- GaP (F-43m, No. 216), undissociated screw dislocation, b = 1/2⟨110⟩, ξ ∥ ⟨110⟩, most favourable core geometry identified, periodic array of dipoles with cores spaced 19 Å: HSE06 on r²SCAN geometries (remark: not checked against measurements; a split core, whose energy depends on the cell; the lowest core is split in two, so its energy depends on the cell) line energy (core and elastic parts) 0.853 eV/Å